First-principles data

AsClSr2 in R-3m, No. 166 by LDA => formation enthalpy -1.79 eV atom⁻¹
La2RuCuC in P4/mmm by HSE06 => formation enthalpy -0.27 eV atom⁻¹